| formula | symmetry | method | remark | LiZrRhSn–NaZrRhSn mixing energy (F-43m endmembers as reference) [meV atom⁻¹] |
|---|---|---|---|---|
| orthorhombic NaLi2Zr3Rh3Sn3 | Imm2 | LAK | doubtful: it includes the strain energy of another functional's geometry | 4.718 |